Calculated properties

1. bare CoSi2(111), ending in a Si-Co-Si trilayer, surface Si atom (bonded to 3 Co and 3 Si, and to Cl of the adsorbate; level with the adsorbate-free surface's top heavy atom; one of 2 alike) beside reacted BCl3 (split into BCl2 (on Co and Si) and Cl (on Co and Si)), coverage 0.91 per nm²: r2SCAN ΔSCF on r2SCAN+rVV10 geometries (remark: its lab check passed, but had no case like this; other products may be lower) Fermi-referenced Si 2p3/2 XPS binding energy calibrated to a single measured peak 99.31 eV, Si 2p3/2 binding energy shift relative to the substrate peak -0.08 eV, initial-state component of the Si 2p3/2 binding energy shift with respect to the substrate line 0.17 eV, Si 2p3/2 XPS shift due to final-state effects, measured from the substrate's own peak -0.25 eV
2. α-cristobalite SiO2(101) with 4.9 single silanols per nm², Si atom (in a molecule with no bond to the surface; bonded to 2 H and 2 N) of intact adsorbed SiH2(NEt2)2, coverage 0.61 per nm²: r2SCAN ΔSCF on r2SCAN+rVV10 geometries (remark: its lab check passed, but had no case like this) binding energy Eb of the silicon 2p3/2 level with respect to the vacuum level of the surface without adsorbates (calibrated to one measured line) 106.59 eV, Si 2p3/2 binding energy shift relative to the substrate peak -2.06 eV, initial-state component of the Si 2p3/2 binding energy shift with respect to the substrate line -1.50 eV, Si 2p3/2 XPS shift due to final-state effects, measured from the substrate's own peak -0.56 eV
3. bare Si(100) in the p(2×2) buckled-dimer reconstruction, surface Si atom (bonded to 3 Si, and to N of the adsorbate; 0.2 Å below the adsorbate-free surface's top heavy atom) beside reacted SiMe3(NHSiMe3) (split into C3H9Si (on Si) and C3H10NSi (on Si)), coverage 0.85 × 10¹⁴ cm⁻²: PBEsol ΔSCF on r2SCAN+rVV10 geometries (remark: its lab check passed, but had no case like this; other products may be lower) binding energy Eb of the silicon 2p3/2 level with respect to the vacuum level of the surface without adsorbates (calibrated to one measured line) 104.77 eV, Si 2p3/2 binding energy shift relative to the substrate peak 0.43 eV
4. bare β-Si3N4(0001), surface Si atom (bonded to 3 N, and to C of the adsorbate; 0.1 Å below the adsorbate-free surface's top heavy atom) beside reacted SiMe3Cl (split into C3H8Si (on N and Si), H (on N) and Cl (on Si)), coverage 0.67 per nm²: HSE06 ΔSCF on r2SCAN+rVV10 geometries (remark: its lab check passed, but had no case like this; the surface is metastable, as it has a lower form; other products may be lower) binding energy Eb of the silicon 2p3/2 level with respect to the vacuum level of the surface without adsorbates (calibrated to one measured line) 106.11 eV, Si 2p3/2 binding energy shift relative to the substrate peak -0.70 eV
5. clean (010)-oriented NiSi surface (Pnma convention, b shorter than a and c), surface Si atom (bonded to H, 4 Ni and Si; 0.1 Å above the adsorbate-free surface's top heavy atom; one of 2 alike) beside reacted H2Se (split into Se (on Ni and Si) and 2 × H (on Si)), coverage 0.89 × 10¹⁴ cm⁻²: PBEsol ΔSCF on r2SCAN+rVV10 geometries (remark: its lab check passed, but had no case like this; the thin slab distorts; the surface is metastable, as it has a lower form; other products may be lower) Fermi-referenced Si 2p3/2 XPS binding energy calibrated to a single measured peak 99.31 eV, Si 2p3/2 binding energy shift relative to the substrate peak -0.46 eV